Computed values

| Compound | Space group | Method | Remark | Volume per atom [Å³/atom] |
|---|---|---|---|---|
| GeSiTi | C2/m, #12 | SevenNet-l3i5 (machine-learned potential) | doubtful: it relaxed to a cell whose proportions differ from the given one's by over 8% | 15.2 |